When a (100)-oriented surface of FePt4 (I4/m) (6.1 Å film) is calculated with HSE, the computed band gap Eg is 0.00 eV.